DFT results

[r2SCAN] orthorhombic BaCaNi3Ge2 (space group Pmma): elastic constant (C11) = 92.0 GPa, elastic constant (C12) = 56.2 GPa, elastic constant (C13) = 52.1 GPa, elastic constant (C22) = 156 GPa, elastic constant (C23) = 32.7 GPa, elastic constant (C33) = 75.0 GPa
[r²SCAN+rVV10] triclinic C8H18BBr2NO2 (space group P-1): elastic constant (C24) = 0.6 GPa, elastic constant (C25) = 0.8 GPa, elastic constant (C26) = 0.0 GPa, elastic constant (C34) = 1.0 GPa, elastic constant (C35) = -2.1 GPa, elastic constant (C36) = 0.7 GPa
[r2SCAN] triclinic LiLa5Si4ON10 (space group P1): elastic constant (C44) = 85.5 GPa, elastic constant (C55) = 75.3 GPa, elastic constant (C66) = 84.4 GPa, elastic constant (C14) = -11.2 GPa, elastic constant (C15) = 3.1 GPa, elastic constant (C16) = -3.8 GPa
[r2SCAN] monoclinic LaP2 (space group Cc): elastic constant (C44) = 43.7 GPa, elastic constant (C55) = 44.8 GPa, elastic constant (C66) = 45.1 GPa, elastic constant (C15) = 1.9 GPa, elastic constant (C25) = 1.7 GPa, elastic constant (C35) = -3.0 GPa